First-principles data

We ran LAK on r2SCAN geometries on an O atom (neighbours Ga at 1.85 Å (which has 4 O), Ga at 1.91 Å (5 O), Ga at 2.00 Å (4 O); 2.62 Å from the defect) at interstitial H (charge -1; as H on metal; nearest metals Ga at 1.6 Å, Ga at 2.5 Å, Ga at 2.9 Å, Ga at 3.0 Å and Ga at 3.2 Å) in amorphous Ga-Zn oxide (Ga:Zn = 2:1) (remark: such values missed their lab check; a learned potential made the glass; usually not the lowest form at this charge; the sign means little, as η is near 1) and found that its nuclear quadrupole coupling constant C_Q of ¹⁷O is -4.36 MHz and its EFG tensor asymmetry is 1.

We ran HSE06 on r2SCAN geometries on an O atom (bonded to 2 In and 2 Zn; 2.77 Å from the defect) at two interstitial H from a split H2 (charge 0; as one H on metal and a hydroxyl; the metals nearest to either H are Zn at 1.8 Å, In at 2.0 Å, Zn at 2.5 Å, In at 2.6 Å and In at 2.6 Å) in amorphous ternary oxide containing indium and zinc in a mole ratio of 2 to 1 (remark: such values missed their lab check; a learned potential made the glass) and found that its nuclear quadrupole coupling constant C_Q of ¹⁷O is -3.94 MHz.

We ran r²SCAN on an O atom (bonded to 2 In and 1 Ga; 2.91 Å from the defect) at an O vacancy (charge 0; the missing O was bonded to 2 In and 1 Ga; nearest metals Ga at 1.5 Å, In at 1.8 Å, In at 2.3 Å, Ga at 3.4 Å and Ga at 3.4 Å) in amorphous ternary oxide containing indium and gallium in a mole ratio of 1 to 2 (remark: such values missed their lab check; a learned potential made the glass) and found that its nuclear quadrupole coupling constant C_Q of ¹⁷O is 5.81 MHz and its EFG tensor asymmetry is 0.32.

When an O atom (bonded to 3 In and 1 Ga; 3.49 Å from the defect) at an O vacancy holding two H (charge +2; as one H on metal and a hydroxyl; the missing O was bonded to 1 In and 2 Ga; nearest metals Ga at 2.0 Å, Ga at 2.1 Å, In at 2.4 Å, In at 3.0 Å and Ga at 3.7 Å) in amorphous ternary oxide containing indium and gallium in a mole ratio of 2 to 1 is calculated with LAK on r2SCAN geometries (remark: such values missed their lab check; a learned potential made the glass), the nuclear quadrupole coupling constant C_Q of ¹⁷O is 2.12 MHz.

We ran r2SCAN with semicore states on an O atom (bonded to 1 In and 2 Ga at 1.81 to 2.22 Å) in amorphous In-Ga oxide (In:Ga = 1:5) (defect-free, quenched sample 3) (remark: such values missed their lab check; a learned potential made the glass) and found that its nuclear quadrupole coupling constant C_Q of ¹⁷O is -1.61 MHz.

We ran LAK on r2SCAN geometries on an O atom (bonded to 2 Ga and 1 Zn; 2.88 Å from the defect) at interstitial H (charge -1; as H on metal; nearest metals Ga at 1.6 Å, Zn at 2.4 Å, Ga at 2.8 Å, Zn at 2.9 Å and Ga at 3.0 Å) in amorphous In-Ga-Zn oxide (In:Ga:Zn = 1:4:1) (remark: such values missed their lab check; a learned potential made the glass; usually not the lowest form at this charge) and found that its nuclear quadrupole coupling constant C_Q of ¹⁷O is 4.81 MHz.

When an O atom (bonded to 2 Ga and 1 Zn; 2.84 Å from the defect) at interstitial H (charge -1; as H on metal; nearest metals Ga at 1.5 Å, Ga at 2.4 Å, Ga at 2.6 Å, Ga at 3.0 Å and Ga at 3.1 Å) in amorphous Ga-Zn oxide (Ga:Zn = 5:1) is calculated with r²SCAN (remark: such values missed their lab check; a learned potential made the glass; usually not the lowest form at this charge), the nuclear quadrupole coupling constant C_Q of ¹⁷O is 4.88 MHz and the EFG tensor asymmetry is 0.63.

We ran HSE06 on r2SCAN geometries on an O atom (bonded to 2 Ga and 1 Zn; 2.53 Å from the defect) at an O vacancy with one H 2.4 Å away (charge -1; as H on metal; the missing O was bonded to 1 Ga and 2 Zn; the metals nearest to the vacant site are Ga at 1.4 Å, Zn at 1.6 Å, Zn at 1.7 Å, Ga at 3.3 Å and Ga at 3.4 Å) in amorphous ternary oxide containing gallium and zinc in a mole ratio of 1 to 1 (remark: such values missed their lab check; a learned potential made the glass; metals trap two of the electrons) and found that its nuclear quadrupole coupling constant C_Q of ¹⁷O is 3.58 MHz.

We ran r2SCAN with semicore states on an O atom (bonded to 2 In and 1 Ga at 1.85 to 2.15 Å) in In-Ga-Zn oxide (amorphous, 3:2:1 metal atomic ratio) (defect-free, quenched sample 7) (remark: such values missed their lab check; a learned potential made the glass) and found that its nuclear quadrupole coupling constant C_Q of ¹⁷O is 5.65 MHz.